DFT-r2SCAN gives Mn3NiZnGa (space group Amm2) a density of 7.23 g/cm³, an energy above competing phases of 35 meV/atom, a cohesive energy of 3.30 eV/atom and a states at Fermi level of 0.40 per eV per atom.